Formula & Space group & Method & (ρλ)_max (worst transport axis) [×10⁻¹⁶ Ω m²] \\
\hline
Cu5Sb2 & Ibam & r2SCAN meta-GGA & 15.8 \\
LaPTe & P2_1/m & r2SCAN+rVV10 & 101 \\